{"formula": "Co₆Zn₃Si₂Ge", "sg": "#65", "xc": "DFT (PBEsol)", "remark": "doubtful: it relaxed to a cell whose proportions differ from the given one's by over 8%", "speed of sound (longitudinal, polycrystalline) [km/s]": 5.880, "polycrystalline transverse sound velocity [km/s]": 2.869, "Debye temperature derived from elastic moduli [K]": 431.5}